DFT-PBEsol predicts that the band of the Si-O stretch of OH bonded to Si (mixed with the bend of OH bonded to Si; the lower in wavenumber of 2 such; one mode per cell) at the reacting site after the step Hf-O-H* + SiH3(NiPr2) → Hf-O-SiH3* + HNiPr2 (earlier: HfCl4 binds at O-H and loses Cl as HCl, then H2O replaces the grafted group's Cl with OH, releasing HCl (three times)) on alpha-cristobalite SiO₂ (101) surface carrying 4.9 × 10¹⁴ single silanols/cm² (computational cell 1.6 nm² in area) (remark: not checked against measurements; the product may have lower forms) has an absolute IR intensity A per cell (E-field perpendicular to the surface) of 160 km/mol.